| Compound | Method | Density of states within about 0.2 eV of the Fermi level [states/eV per atom] | Mean Fermi velocity [10⁵ m/s] |
|---|---|---|---|
| B2 YAl | r²SCAN-L | 0.342 | 5.699 |